HSE06 on r2SCAN geometries run on amorphous InGaZnO_x (In/Ga/Zn molar ratio 2/1/2), In atom (with a share of the trapped electrons; neighbours O at 2.16, 2.19 and 2.21 Å; nearest metal Zn at 2.59 Å; 1.94 Å from the defect) at an O vacancy with one H 3.5 Å away (charge -1; as H on metal; the missing O was bonded to 1 In, 1 Ga and 1 Zn; the metals nearest to the vacant site are Zn at 1.7 Å, In at 1.9 Å, In at 2.4 Å, Zn at 3.3 Å and In at 3.4 Å) (remark: such values missed their lab check, which had only other elements; a learned potential made the glass; it may ionize in a larger cell; metals trap two of the electrons, and in HSE06 such forms are almost never as stable as charge +1) finished: C_Q(¹¹⁵In) = -265 MHz, asymmetry parameter η of the electric field gradient tensor = 0.21
DFT-r2SCAN run on a-InGaZnO₄ cooled at a rate of 3 × 10¹² K/s, In atom (bonded to 5 O; to 6 O without the defect; 3.98 Å from the defect) at an O vacancy with one H 4.4 Å away (charge +1; as H on metal; the missing O was bonded to 2 Ga and 1 Zn; the metals nearest to the vacant site are Ga at 1.8 Å, Ga at 2.0 Å, Zn at 2.7 Å, Zn at 2.9 Å and Zn at 3.2 Å) (remark: such values missed their lab check, which had only other elements; a learned potential made the glass) finished: C_Q(¹¹⁵In) = -412 MHz, asymmetry parameter η of the electric field gradient tensor = 0.23
r2SCAN with semicore states run on amorphous InGaZnO_x (In/Ga/Zn molar ratio 3/2/1), In atom (bonded to 5 O at 2.04 to 2.24 Å), defect-free, quenched sample 6 (remark: such values missed their lab check, which had only other elements; a learned potential made the glass) finished: C_Q(¹¹⁵In) = -297 MHz
HSE06 on r2SCAN geometries run on amorphous oxide of In and Ga in the atomic ratio 1:2, In atom (bonded to 4 O and 1 H; to 5 O without the defect; 1.96 Å from the defect) at an O vacancy holding one H (charge +1; as H on metal; the missing O was bonded to 1 In and 2 Ga; nearest metals Ga at 1.9 Å, In at 2.2 Å, Ga at 2.3 Å, Ga at 3.1 Å and Ga at 3.7 Å) (remark: such values missed their lab check, which had only other elements; a learned potential made the glass) finished: C_Q(¹¹⁵In) = 357 MHz